Calculated properties

| Crystal | Symmetry | System | Method | Remark | Formation energy per atom [eV atom⁻¹] |
|---|---|---|---|---|---|
| rhombohedral strontium vanadium fluoride (SrVF<sub>6</sub>) | No. 166 | - | BLYP | doubtful: it includes the strain energy of another functional's geometry | -3.46 |
| K2CuAgHf2Se6 | Amm2 | - | PBEsol | - | -1.07 |
| orthorhombic Y-Au-Cu compound Y<sub>2</sub>AuCu | No. 26 | - | r2SCAN | - | -0.62 |
| triclinic lead cadmium zinc selenide (PbCd<sub>2</sub>ZnSe<sub>4</sub>) | No. 1 | P1 configuration, 54% heteroatomic pairs | PBEsol | - | -0.49 |